DFT results

We ran ωB97X-D3(BJ) on the reactant-side complex (gas-phase protolysis, Sn(NH₂)Cl₃ + NH₃ → Sn(NH₂)₂Cl₂ + HCl) (singlet) and found that its Sn-Cl bond length (bond that breaks during the reaction) is 2.32 Å, its Sn-Cl Mayer bond order (bond broken by the reaction) is 0.94, its H-N bond length (bond that breaks during the reaction) is 1.02 Å, its H-N Mayer bond order (bond broken by the reaction) is 0.97, its Sn-N internuclear distance for the bond formed in going from reactants to products is 2.38 Å and its MBO(Sn–N) for the bond formed during the reaction is 0.39.
When the gas-phase insertion SnCl4 + SiHCl → Sn(SiHCl2)Cl3 is calculated with ωB97X-D3(BJ), the bond length r(Sn–Cl) (reactant 1, reacting bond) is 2.28 Å, the Sn–Cl Mayer bond order in the first reactant (reacting bond) is 1.04 and the net charge on the Sn atom in reactant 1 by Hirshfeld partitioning is 0.56 e.
When the gas-phase ligand exchange SnCl4 + Ga(CH3)3 → Sn(CH3)Cl3 + Ga(CH3)2Cl is calculated with ωB97X-D3(BJ), the bond length r(Sn–Cl) (reactant 1, reacting bond) is 2.28 Å, the Sn–Cl Mayer bond order in the first reactant (reacting bond) is 1.04, the net charge on the Sn atom in reactant 1 by Hirshfeld partitioning is 0.56 e, the R_Ga–C (reacting bond in reactant 2) is 1.97 Å, the Mayer bond index for the Ga-C bond that reacts in the second reactant is 1.03 and the Hirshfeld charge of the gallium atom in the second reactant is 0.52 e.
We ran ωB97X-D3(BJ) on the homogeneous gas-phase protolytic reaction between SnH₂Cl₂ and H₂ producing SnH₃Cl and HCl and found that its bond length r(Sn–Cl) (reactant 1, reacting bond) is 2.31 Å, its Sn–Cl Mayer bond order in the first reactant (reacting bond) is 0.98, its net charge on the Sn atom in reactant 1 by Hirshfeld partitioning is 0.52 e, its reacting H–H bond distance in reactant 2 is 0.76 Å and its Mayer bond order of the reactive hydrogen–hydrogen bond in reactant 2 is 1.00.